DFT (r2SCAN) gives Tl4As2O7 (P-3m1, trigonal) an EFG Vzz (As) of 17.2 ×10²¹ V/m², a quadrupole asymmetry parameter for arsenic of 0.00, a magnitude of the As quadrupole coupling constant of 129 MHz and a position of the highest-frequency peak in the arsenic NQR spectrum of 64.7 MHz.